First-principles data

Cd2Al8Sb2AsP5Se2 [Pm] by DFT-HSE06 => ρ 3.753 g cm⁻³, average nearest-neighbour interatomic distance 2.427 Å, unit cell dimension a 7.009 Å, b-axis lattice constant 4.041 Å, lattice parameter c 16.91 Å, conventional-cell β 97.93 degrees
TaNbCl6Br2 [C2] by HSE06+D3 => ρ 3.960 g cm⁻³, average nearest-neighbour interatomic distance 2.388 Å, unit cell dimension a 12.47 Å, b-axis lattice constant 6.887 Å, lattice parameter c 8.319 Å, conventional-cell β 130.7 degrees
orthorhombic MnFe<sub>5</sub>Sn<sub>2</sub> [Amm2] by DFT-PBEsol => ρ 8.970 g cm⁻³, average nearest-neighbour interatomic distance 2.499 Å, unit cell dimension a 4.244 Å, b-axis lattice constant 5.369 Å, lattice parameter c 9.286 Å, average distance from Mn to its 12 nearest neighbors 2.643 Å
BaNi2Zn3 [Cmcm] by DFT-r2SCAN => ρ 7.030 g cm⁻³, average nearest-neighbour interatomic distance 2.588 Å, unit cell dimension a 10.50 Å, b-axis lattice constant 7.853 Å, lattice parameter c 5.167 Å, average distance from Ba to its 21 nearest neighbors 3.514 Å